Compound  Space group  Case  Method  Remark  Result  experiment
NbW3  Fm-3m  -  GGA-PBEsol  -  density of states within about 0.4 eV of the Fermi level 0.407 states/eV per atom; shear modulus (Hill average) 130.7 GPa; Young's modulus (Hill average) 340.8 GPa; highest zone-centre vibration of the computed cell 246.8 cm⁻¹; energy of mixing from Nb and W in the Im-3m structure -70.27 meV/atom; Poisson's ratio (Hill average) 0.304  -
intermetallic MgBe7  P-6m2  -  GGA-PBEsol  doubtful  density of states within about 0.4 eV of the Fermi level 0.098 states/eV per atom  -
intermetallic ScAl2In  P4/mmm  -  GGA-PBEsol  -  density of states within about 0.4 eV of the Fermi level 0.359 states/eV per atom; shear modulus (Hill average) 57.56 GPa; Young's modulus (Hill average) 140.4 GPa; highest zone-centre vibration of the computed cell 302.8 cm⁻¹; energy of mixing from ScAl3 and ScIn3 in the Pm-3m structure 44.94 meV/atom; Poisson's ratio (Hill average) 0.220  -
intermetallic LiLa3  Pm-3m  -  GGA-PBEsol  -  density of states within about 0.4 eV of the Fermi level 1.456 states/eV per atom; shear modulus (Hill average) 10.30 GPa; Young's modulus (Hill average) 27.51 GPa; highest zone-centre vibration of the computed cell 258.7 cm⁻¹; Poisson's ratio (Hill average) 0.335; longitudinal speed of sound in a polycrystal 2.715 km/s  -
PtBi2  Pa-3  on the lattice of PtSb2  GGA-PBE  -  density of states within about 0.4 eV of the Fermi level 0.236 states/eV per atom  -
Ag  -  -  TPSS  -  density of states within about 0.4 eV of the Fermi level 0.294 states/eV per atom  -
rock-salt InN  Fm-3m  -  GGA-PBEsol  doubtful  density of states within about 0.4 eV of the Fermi level 0.028 states/eV per atom  -
gamma-TiAl  P4/mmm  -  PBE+SOC  -  density of states within about 0.4 eV of the Fermi level 0.873 states/eV per atom  -
intermetallic AuCd  Pmma  lattice parameters set to MgCd values  LDA  -  density of states within about 0.4 eV of the Fermi level 0.301 states/eV per atom  -
intermetallic Sc4Ag3Rh  Im-3m  -  WC  -  density of states within about 0.4 eV of the Fermi level 0.817 states/eV per atom  -
intermetallic Mg2AgAu  P4/mmm  -  GGA-PBEsol  -  density of states within about 0.4 eV of the Fermi level 0.286 states/eV per atom; highest zone-centre vibration of the computed cell 267.5 cm⁻¹  -
L12 Pt3Zn  -  -  LDA  -  density of states within about 0.4 eV of the Fermi level 0.765 states/eV per atom  -
Zr4C3N  Pm-3m  -  LDA  -  density of states within about 0.4 eV of the Fermi level 0.200 states/eV per atom; energy of mixing from ZrC and ZrN in the Fm-3m structure -38.67 meV/atom  -
intermetallic IrPt3  Pm-3m  -  GGA-PBE  -  density of states within about 0.4 eV of the Fermi level 1.398 states/eV per atom  -
yttrium scandium boride YSc3B8  P6/mmm  -  GGA-PBEsol  -  density of states within about 0.4 eV of the Fermi level 0.307 states/eV per atom; shear modulus (Hill average) 187.4 GPa; Young's modulus (Hill average) 424.0 GPa; elastic constant C11 472.1 GPa; elastic constant C12 49.82 GPa; elastic constant C13 78.96 GPa  -
hafnium tantalum boride HfTa3B8  P6/mmm  -  GGA-PBEsol  -  density of states within about 0.4 eV of the Fermi level 0.275 states/eV per atom; shear modulus (Hill average) 220.8 GPa; Young's modulus (Hill average) 534.0 GPa; elastic constant C11 621.2 GPa; elastic constant C12 127.9 GPa; elastic constant C13 200.7 GPa  -
NaTl-type LiZn  Fd-3m  -  GGA-PBE  -  density of states within about 0.4 eV of the Fermi level 0.304 states/eV per atom  -
intermetallic TaMo  P4/nmm  periodic 2/2 multilayer  GGA-PBE  -  density of states within about 0.4 eV of the Fermi level 0.656 states/eV per atom  -
Li5Mg3  Cmmm  -  GGA-PBEsol  -  density of states within about 0.4 eV of the Fermi level 0.457 states/eV per atom; shear modulus (Hill average) 10.62 GPa; Young's modulus (Hill average) 27.59 GPa; highest zone-centre vibration of the computed cell 345.0 cm⁻¹; Poisson's ratio (Hill average) 0.299; longitudinal speed of sound in a polycrystal 5.746 km/s  -
face-centered cubic Li  -  -  AM05  -  density of states within about 0.4 eV of the Fermi level 0.486 states/eV per atom; shear modulus (Hill average) 6.15 GPa; Young's modulus (Hill average) 15.85 GPa; elastic constant C11 14.94 GPa; elastic constant C12 11.31 GPa; elastic constant C44 13.04 GPa  Li (bcc, Im-3m): shear modulus = 4.3 GPa; Li (phase not stated): Young's modulus = 11.47 GPa (83 K)
zirconium scandium nitride ZrScN2  Pmmn  periodic 2/2 multilayer  r²SCAN  -  density of states within about 0.4 eV of the Fermi level 0.215 states/eV per atom; shear modulus (Hill average) 178.3 GPa; Young's modulus (Hill average) 428.1 GPa; Poisson's ratio (Hill average) 0.200; longitudinal speed of sound in a polycrystal 9.038 km/s; transverse speed of sound in a polycrystal 5.532 km/s  -
rock-salt ZrC  Fm-3m  -  GGA-PBEsol  -  density of states within about 0.4 eV of the Fermi level 0.163 states/eV per atom; shear modulus (Hill average) 170.0 GPa; Young's modulus (Hill average) 411.4 GPa; elastic constant C11 496.0 GPa; elastic constant C12 107.1 GPa; elastic constant C44 155.3 GPa  shear modulus = 170 GPa (cubic, 293 K, polycrystal average from single-crystal data), Young's modulus = 400 GPa (298 K), C11 = 472 GPa (cubic, single crystal, 298 K), C12 = 98.7 GPa (single crystal, 298 K, carbon-deficient, ZrC0.89 to ZrC0.94), C44 = 159.3 GPa (single crystal, 298 K, carbon-deficient, ZrC0.89 to ZrC0.94)
intermetallic Sc4Cu3Au  Im-3m  -  GGA-PBEsol  -  density of states within about 0.4 eV of the Fermi level 0.816 states/eV per atom; highest zone-centre vibration of the computed cell 247.3 cm⁻¹  -
D022 TaAl3  -  -  WC  -  density of states within about 0.4 eV of the Fermi level 0.186 states/eV per atom  -